Simulation summary

rhodium thermal ALD on the Rh(100) surface by alternating Rh(CH$_{2}$CHCH$_{2}$)(CO)$_{2}$ and H$_{2}$O pulses, doses: 10 Pa for 2 s then 100 Pa for 10 s, with 5 s purges; a mean-field microkinetic model on r2SCAN+rVV10//rev-vdW-DF2 (worse than guessing on published processes) (remark: this model missed its lab check; the model has no sink for the precursor's carbon, so any that stays limits growth; saturation is unsure, as dense layers rebuild the surface; no growth of Rh, with solid C favoured; that may be false, as this functional puts deposition too far uphill); net Rh growth per cycle (100 °C) 0.00 atoms/nm²; net Rh growth per cycle (200 °C) 0.064 atoms/nm²
thermal ALD of RhSi on Si-terminated MnP-type RhSi(011) (axes b < a < c) from Rh(acac)(CO)2, then SiH4, doses: 10 Pa for 2 s then 100 Pa for 10 s, with 5 s purges, acac: acetylacetonate; a mean-field microkinetic model on optB88-vdW//rev-vdW-DF2 (worse than guessing on published processes) (remark: this model missed its lab check; growth from the precursor alone may be false; the precursor already loosens a ligand as it lands; the model has no sink for the precursor's carbon, so any that stays limits growth; saturation is unsure, as dense layers rebuild the surface; no growth of RhSi, with solid SiO2 favoured; that may be false, as this functional puts deposition too far uphill); net Rh growth per cycle (200 °C) 0.00 atoms/nm²; net Si growth per cycle (200 °C) 0.00 atoms/nm²; net Rh growth per cycle (300 °C) 0.00 atoms/nm²; net Si growth per cycle (300 °C) 0.00 atoms/nm²; net Rh growth per cycle (400 °C) 0.00 atoms/nm²; net Si growth per cycle (400 °C) 0.00 atoms/nm²